At the HSE06 (relaxed in HSE06) level, V_O–H complex with a single H in low-density a-InGaZnO₄ (density 5.24 g/cm³) (site-averaged) (remark: a learned potential made the glass; not checked against measurements; the RPA puts such levels lower in energy; some of its traps are shallow in r2SCAN, and may ionise in a larger cell) shows a (+/-) transition level below the conduction band of -0.38 eV and a position of the +1/-1 charge-state transition below the conduction band bottom, once each charge state has taken any downhill hop of -0.52 eV.